r2SCAN run on zinc aluminate spinel finished: ε∞ = 3.20